- trigonal As₄B₃Ga₃Sb₂ (P3m1, #156): PET-OMat-S (machine-learned potential) (remark: without LO-TO splitting) top zone-centre optical mode 597 1/cm
- tetragonal Mo₂Ta₃ (I4/mmm, #139): PET-OMat-S (machine-learned potential) (remark: without LO-TO splitting) top zone-centre optical mode 220 1/cm